DFT results

Calculations on iron palladium (FePd) [P6_3/mmc, hexagonal] with PBE yield a lattice constant a of 2.719 Å, a lattice constant c of 8.694 Å, a density of 9.680 g/cm³ and a mean distance to the nearest neighbour of 2.681 Å. Calculations on CoNi2Si6 [Immm, orthorhombic] (under biaxial strain of -0.8% in the (001) plane) with LDA yield a lattice constant a of 3.729 Å, a lattice constant b of 5.279 Å, a lattice constant c of 11.33 Å, a density of 5.135 g/cm³, a mean distance to the nearest neighbour of 2.283 Å and a shortest distance from Ni to its first shell of neighbours of 2.293 Å. Calculations on Ta6ZrC7 [Immm] with r2SCAN yield a theoretical band gap of 0.00 eV. Calculations on Ca3Zn6As3BiP2 [P31m, trigonal] ([11-20] axis strained uniaxially by -0.8%) with HSEsol yield a theoretical band gap of 1.07 eV. Calculations on ordered Ge1.5Si1.5N4 [Cc, monoclinic] with LDA yield a theoretical smallest direct gap of 3.585 eV. With TPSS, we obtain for C15 LaIr2 (remark: doubtful) a density of states within about 0.2 eV of the Fermi level of 0.496 states/eV per atom. Calculations on In2Al2GaSb5 [C2, monoclinic] with PET-OMat-S (machine-learned potential) yield an energy of formation of -0.12 eV per atom. Calculations on Pb2Bi2Se5 [P-3m1, trigonal] with rev-vdW-DF2 yield a lowest optical phonon at the zone centre (negative if imaginary) of 28.05 cm⁻¹. With PW91, we obtain for Sn5C3 [P-43m, cubic] a density of states within about 0.2 eV of the Fermi level of 0.253 states/eV per atom. Calculations on Ga3PAsSb [P3m1, trigonal] (keeping the In3PAsSb lattice) with PBE yield a theoretical band gap of 0.00 eV. With SevenNet-l3i5 (machine-learned potential), we obtain for Sc2CuSiN4 [P-6m2, hexagonal] a lowest optical phonon at the zone centre (negative if imaginary) of 92.93 cm⁻¹. With MACE-MPA-0 (machine-learned potential), we obtain for HfSn3Te8 [R-3m, rhombohedral] an elastic constant C44 of 10.68 GPa, a Poisson's ratio (Hill average) of 0.290, a longitudinal speed of sound in a polycrystal of 2.410 km/s, a transverse speed of sound in a polycrystal of 1.312 km/s and an elastic Debye temperature of 133.5 K.